O diffusion toward the surface at the Si-terminated (021) face of C49-phase TiSi₂, axes a < c < b, 1.2 O atoms/nm², from its most stable site up to 2.37 Å deep to that on the surface / rev-vdW-DF2 (remark: not checked against measurements; the real surface would probably be partly covered by its own adatoms; metastable, as a structure with a displaced host atom lies lower; the saddle leads to a state with a displaced host atom) / zero-point-exclusive overall barrier height 0.46 eV / ΔZPE‡ -0.01 eV / preexponential factor A at 300 °C 5.9e+12 s⁻¹
wurtzite gallium nitride, Cd_Ga-P_N, charge 0, spin 1/2, about Cs symmetry, nucleus: N with 3 Ga at 1.90 to 1.92 Å and 1 Cd at 2.13 Å, 3.46 Å from the atom with the most spin, mean of 3 alike / r2SCAN on HSE06 geometries / ¹⁴N nuclear quadrupole coupling constant -0.63 MHz / net spin within the atom's Voronoi cell 0.073 electrons
clean, distorted cubic TaN(100) surface, surface Ta atom (bonded to 5 N, and to N of the adsorbate; 0.5 Å below the adsorbate-free surface's top heavy atom; one of 3 alike) beside intact adsorbed ZrCp(NMe2)3, adsorption density 0.65 nm⁻² / r2SCAN ΔSCF on r2SCAN+rVV10 geometries (remark: its lab check passed, but had no case like this; the thin slab distorts; the surface is metastable, as it has a lower form; the slab is probably too thin, so it may be 0.4 eV off) / tantalum 4f7/2 core-electron binding energy shift (ΔCEBE) from the same level in the substrate -0.08 eV / initial-state part of BE(Ta 4f7/2) − BE(substrate Ta 4f7/2) -0.18 eV / screening component of the substrate-referenced tantalum 4f7/2 binding-energy shift 0.10 eV
decomposition of surface-bound SiF₂I to surface-bound SiF₂ and I on Si-terminated ZrSi₂(021) (c < a < b) / harmonic transition-state theory on optB88-vdW//rev-vdW-DF2 (remark: the same calculation in rev-vdW-DF2 missed its lab check on barriers) / log10 k_fwd (s⁻¹) at 200 °C 9.8 / log10 k_fwd (s⁻¹) at 300 °C 10.4 / log10 k_fwd (s⁻¹) at 400 °C 10.7 / log10 of the reverse rate coefficient in s⁻¹ per surface site at 300 °C, for unit coverages of the reacting species 3.5
amorphous Ga-Zn oxide (Ga:Zn = 2:1), Zn atom (bonded to 4 O; 3.29 Å from the defect) at interstitial H (charge -1; as H on metal; nearest metals Ga at 1.5 Å, Ga at 3.3 Å, Zn at 3.3 Å, Ga at 3.3 Å and Ga at 3.4 Å) / LAK on r2SCAN geometries (remark: such values missed their lab check; a learned potential made the glass; usually not the lowest form at this charge; includes a lasting rearrangement of the glass) / ⁶⁷Zn quadrupolar coupling constant C_Q 28.4 MHz
MoP [P-6m2], Ni migration by the vacancy mechanism, on P's site, paired with a vacancy of P / RPBE on r2SCAN geometries (remark: the same calculation in r2SCAN missed its lab check; an upper bound) / activation energy of diffusion at a fixed vacancy concentration 1.72 eV
a-InGaO (In:Ga = 1:2), In atom (neighbours O at 2.02, 2.07, 2.28, 2.28, 2.32 and 2.56 Å; nearest metal In at 3.07 Å; 3.96 Å from the defect) at an O vacancy (charge +2; the missing O was bonded to 1 In and 3 Ga; nearest metals Ga at 1.8 Å, Ga at 2.3 Å, In at 2.8 Å, Ga at 3.2 Å and Ga at 3.5 Å) / r2SCAN ΔSCF (remark: not checked against measurements; a learned potential made the glass; without the cell's charged background, about 0.2 eV higher per unit of positive charge) / In 3d core-level binding energy shift relative to the In average in the defect-free film 0.28 eV
surface formed when 1.6 O atoms per nm² are added to clean Ge(100) with p(2×2) dimer buckling, recoil ejection of O from the surface, PKA: O with 2 O–Ge bonds to the surface, depth from topmost atom: 0.10 Å, direction: outward normal, cell: 1.28 nm², temperature: 0 K / r2SCAN molecular dynamics (remark: not checked against measurements) / outward E_kin of O after escape (estimate for 7.325 eV recoil) 0.57 eV / outward E_kin of O after escape (estimate for 8.903 eV recoil) 2.37 eV
MoN [Pnma], Pd migration by the interstitial mechanism, axes b < c < a / optB86b-vdW on r2SCAN geometries (remark: not checked against measurements; the perfect host can distort, which makes this less sure) / Em along [010] 2.40 eV / migration barrier in all three dimensions 2.69 eV / solution energy at the highest saddle point, relative to bulk Pd 9.99 eV / true interstitial energy above the ground-state configuration on a host lattice site 1.09 eV / activation energy for migration as a true interstitial, with no stop on a host atom's site 1.89 eV
vitreous SnO₂, reaction Sn-O + HCl → Sn-Cl + H-O of one molecule with one Sn-O bond, single typical site: bond length 2.22 Å, Sn under attack with 7 O neighbors, departing O with 3 Sn neighbors and angles to the bond of 113° and 139° / PBE0-D3(BJ) on r2SCAN+rVV10 geometries (remark: a learned potential made the glass; the molecule falls apart with no barrier; the attacked bond doesn't fully break) / calculated zone-center band gap of the reacted supercell 2.72 eV
indium nitride [#186], wurtzite, (0001)[21̄1̄0] shear, all other stress components relaxed / r2SCAN / ε⊥ (normal to the slip plane) at shear strain γ = 21% 0.8 % / ε⊥ (normal to the slip plane) at shear strain γ = 24.5% 0.9 % / ε⊥ (normal to the slip plane) at shear strain γ = 28% 0.8 % / ε⊥ (normal to the slip plane) at shear strain γ = 29.8% 0.8 % / ε⊥ (normal to the slip plane) at shear strain γ = 31.5% 0.7 %
monoclinic HfO₂(010) film with Mo(110) top and bottom electrodes and 5.6 × 10¹⁴ cm⁻² of extra oxygen, Mo atom (bonded to 2 O at 2.06 to 2.09 Å and 9 Mo at 2.64 to 3.48 Å; bonded to the added O; in the electrode's outer plane) at interstitial O (1.5 Å outside the electrode's outer plane) in a stack / r2SCAN ΔSCF (remark: atoms' shifts narrowly missed their lab check; one small model of the interface) / Mo 3d5/2 core-electron binding energy (CEBE) from the Fermi level, with one-line calibration to experiment 228.27 eV / Mo 3d core-level shift relative to the mean binding energy inside the defect-free electrode 0.13 eV
decomposition of *HCOOH to *HCO and *OH on CO-modified Ru(101̄5) (CO coverage 8.9 nm⁻²), in-plane cell area 1.35 nm² / r2SCAN+rVV10//rev-vdW-DF2 (remark: the same calculation in rev-vdW-DF2 missed its lab check on clean surfaces' barriers; the layer rearranges into a higher form than its reference, and a lower one may exist; the barrier may be too high, as the path starts above the reactants' lowest state; the search may have missed a lower arrangement of the layer) / forward activation barrier from the adsorbed reactant 1.05 eV / transition-state energy relative to the separately adsorbed products 1.55 eV
substitutionally V-doped HfS₂ (P-3m1, 4.17% of Hf sites, 6.2×10²⁰ cm⁻³), bulk layered compound, periodic impurities in the neutral charge state, lattice vectors from r2SCAN+rVV10 before doping, SOC off / r2SCAN on r2SCAN+rVV10 geometries (remark: not checked against measurements) / calculated mean energy of the lowest majority-spin V d gap level relative to the VBM 0.12 eV / calculated bottom of the lowest majority-spin V d level in the gap (above the valence band edge) 0.05 eV / calculated top of the lowest V d in-gap level, majority spin, above the VBM 0.19 eV / filling of the lowest majority-spin V d level in the forbidden gap 51 % / share on V of the lowest majority-spin V d level in the gap 70 %
low-cristobalite SiO₂(101) (single-silanol coverage: 4.9 nm⁻²), band of the torsion of OH bonded to Si (mixed with the bend of OH bonded to Hf; the lower in wavenumber of 2 such; one mode per cell) at the reacting site after the step Hf-O-H* + GaMe3 → Hf-O-GaMe2* + CH4 (earlier: HfCl4 binds at O-H and loses Cl as HCl, then H2O replaces the grafted group's Cl with OH, releasing HCl (three times)), in-plane cell area of 1.6 nm² / PBEsol (remark: not checked against measurements; the product may have lower forms) / infrared intensity per cell for polarization perpendicular to the surface 11 km/mol
bixbyite In2O3 [Ia-3], Ga on In's site next to Mo on In's site, charge +1, spin 1, on the In site with 6 O at a mean 2.18 Å and the In site with 6 O at a mean 2.19 Å, about C1 symmetry, nucleus: In with 6 O at 2.12 to 2.25 Å, 3.32 Å from the atom with the most spin / r2SCAN on HSE06 geometries / quadrupolar coupling constant CQ of ¹¹⁵In 127 MHz / net spin within the atom's Voronoi cell 0.011 electrons
free monolayer of h-BN, one impact of a neutral 25 eV F atom, incident along the normal, aimed at a point 0.1 Å from the highest B atom, on a line that passes 0.10 Å from B at the top and 1.38 Å from N at the top, slab at 0 K, at the moment of the greatest force on the projectile / r2SCAN (remark: not checked against measurements; one trajectory, not a mean) / potential energy with respect to the substrate at rest and the projectile at infinite separation 14.06 eV
3C-gallium phosphide, O_P-O_P, charge state -2, C1 symmetry / PBEsol at r2SCAN's lattice (remark: the cell may be too small) / minimum O-Ga bond distance at the defect in the 64-site cell with one k-point 1.875 Å / ⟨d(O–Ga)⟩ over 3 neighbours for the defect's O with the longer nearest Ga separation (64-site supercell, one k-point) 1.977 Å
rock-salt magnesium oxide, Na_Mg center, charge 0, spin 1/2, about Cs symmetry, nucleus: O with 6 Mg at 2.08 to 2.12 Å, 2.92 Å from the atom with the most spin / HSE06 (remark: HSE06, which gave the structure, may spread the hole too far; its structure isn't quite that of the measured centre) / isotropic ¹⁷O HFCC -1.00 MHz / ¹⁷O anisotropic HFCC A_aniso (A∥ = A_iso + 2A_aniso) -4.72 MHz / eQV_zz/h at the ¹⁷O nucleus -0.55 MHz / quadrupolar asymmetry parameter ηQ 0.47 / net spin within the atom's Voronoi cell 0.026 electrons / atomic p spin population ρp (PAW sphere) 0.024 electrons
amorphous HfO2 with 6.7 OH per nm², surface Hf atom (bonded to 6 O; 1.7 Å below the adsorbate-free surface's top heavy atom) beside the adsorbed product of the step O-H* + O-Hf(NEtMe)3* → (O)2Hf(NEtMe)2* + HNEtMe (earlier: Hf(NEtMe)4 binds at O-H and loses NEtMe as HNEtMe), coverage 0.84 per nm² / r2SCAN on r2SCAN+rVV10 geometries (remark: one small patch, and a learned potential made the glass; the product may have lower forms) / Hf Bader charge (ground state) 2.61 e / q_Bader(Hf) with the core hole (hole charge included) 2.76 e
the transition state of the gas-phase ligand exchange GeH4 + AlI3 → GeH3I + AlHI2, singlet path / ωB97X-D3(BJ) / distance between the Ge and H atoms of the bond being broken 1.86 Å / Mayer bond order for the Ge-H bond being cleaved 0.37 / distance between the Al and I atoms of the bond being broken 2.56 Å / Mayer bond order for the Al-I bond being cleaved 0.81 / length of the developing germanium–iodine bond 2.86 Å / Ge–I Mayer bond order (forming bond) 0.53
gaseous Ga(CF3)3, name: tris(trifluoromethyl)gallium / binary-encounter-Bethe (BEB) theory on Hartree-Fock orbitals with an ωB97M-V threshold (remark: this method missed its lab check; its ionization threshold is unsure) / maximum total electron-impact ionization cross section 14.6 Å²
Si-rich a-SiN:H with 13 at.% H (Si₅₂N₅₆H₁₆ model), reaction Si-Si + H2 → Si-H + H-Si of one molecule with one Si-Si bond, at one 2.26 Å bond picked for a low transition state, with the attacked Si bonded to 3 N and 1 Si, and the leaving Si to 3 N and 1 Si at angles of 96°, 109° and 122° to the bond, with the molecule beside it, before it reacts / r2SCAN+rVV10 (remark: the glass is a bond-switching model) / net charge on the attacked Si by Bader partitioning 2.60 e / Bader charge on the leaving Si atom 2.04 e / Bader charge on the attacking H atom of the molecule 0.00 e / Bader charge on the transferred H atom -0.01 e
transfer of one hydrogen atom from CH₃CH₂OH* to the surface, leaving CH₃CHOH*, on Mo(110) initially covered with 2.3 Cp rings/nm², in-plane cell area 1.75 nm² / RPBE//rev-vdW-DF2 (remark: any barrier to entering the layer is left out) / TS energy vs. gas-phase reactant 1.35 eV